Ho₂Au₂Sn [P4₂/mnm] was studied in r²SCAN, where its mean atomic volume equals 22.8 A^3/atom. Within r²SCAN, Cs₂Zn₂F₇ [Cmmm] is found to have a mean atomic volume of 17.8 A^3/atom. Within r²SCAN+rVV10, Na₂UGeTe₄ [P2/m] is found to have a mean atomic volume of 30.6 A^3/atom. Within r²SCAN, Mg₂Au₈Ge [Immm] is found to have a mean atomic volume of 17.9 A^3/atom. KHgScCl₆ [P-31c] was studied in r²SCAN+rVV10, where its mean atomic volume equals 28.5 A^3/atom. Within r²SCAN+U+rVV10, RbSrFe₂Br₈ [P1] is found to have a mean atomic volume of 33.6 A^3/atom. Lu₃Ge₄ [Cmcm] was studied in r²SCAN, where its mean atomic volume equals 20.6 A^3/atom. Within r²SCAN, Pt₂Ag₅Au₅ [C2/m] is found to have a mean atomic volume of 17.0 A^3/atom. Within r²SCAN+rVV10, Na₃TlCl₄ [Pmmm] is found to have a mean atomic volume of 24.9 A^3/atom. NiSiAsP2 [Cm] was studied in r²SCAN, where its mean atomic volume equals 16.3 A^3/atom. Within r²SCAN+rVV10, Na₂YScTe₄ [P2/m] is found to have a mean atomic volume of 29.8 A^3/atom. Within r²SCAN, Ba₂TlIn [Amm2] is found to have a mean atomic volume of 37.0 A^3/atom. Within r²SCAN, Sn₄O(PO₄)₂ [P2₁/c] is found to have a mean atomic volume of 15.9 A^3/atom. ScPdIn₅ [P4/mmm] was studied in r²SCAN, where its mean atomic volume equals 22.3 A^3/atom. Within r²SCAN, HfCu₂ [P6/mmm] is found to have a mean atomic volume of 14.8 A^3/atom. Within r²SCAN+rVV10, Sr₆Br₅Cl₇ [Amm2] is found to have a mean atomic volume of 35.2 A^3/atom. Fr₂TlEuF₆ [Fm-3m] was studied in r²SCAN, where its mean atomic volume equals 23.4 A^3/atom. Within r²SCAN+rVV10, CsCu₂TcCl₈ [C2/m] is found to have a mean atomic volume of 26.4 A^3/atom. Within r²SCAN, MgSc₄S₅ [I4/m] is found to have a mean atomic volume of 17.7 A^3/atom. Within r²SCAN+U, MnVWO6 [P-1] is found to have a mean atomic volume of 11.2 A^3/atom. CaLaFeVO6 [Pc] was studied in r²SCAN+U, where its mean atomic volume equals 11.5 A^3/atom. Within r²SCAN, ScMg2Pd3 [P4/mmm] is found to have a mean atomic volume of 16.5 A^3/atom. Within r²SCAN, FrAsBrF₃ [C2/m] is found to have a mean atomic volume of 24.7 A^3/atom. GeIrS₃ [P2₁/m] was studied in r²SCAN+rVV10, where its mean atomic volume equals 18.7 A^3/atom. CaYPtSi₃ [Imm2] was studied in r²SCAN, where its mean atomic volume equals 19.7 A^3/atom. LiTl₃V₂Cl₉ [C2/m] was studied in r²SCAN+U, where its mean atomic volume equals 24.1 A^3/atom. RuSbO₄ [P2/c] was studied in r²SCAN, where its mean atomic volume equals 11.2 A^3/atom. Zr9Mo4Ru [P63/mmc] was studied in r²SCAN, where its mean atomic volume equals 20.4 A^3/atom. K₄PbCl₆ [R-3c] was studied in r²SCAN+rVV10, where its mean atomic volume equals 29.9 A^3/atom. C₈H₈NO₉Pr [P-1] was studied in r²SCAN+rVV10, where its mean atomic volume equals 9.4 A^3/atom. In₅P₃S₃ [Pmm2] was studied in r²SCAN+rVV10, where its mean atomic volume equals 26.2 A^3/atom. Within r²SCAN, Sc₂Rh₃Si [P6₃/mmc] is found to have a mean atomic volume of 15.6 A^3/atom.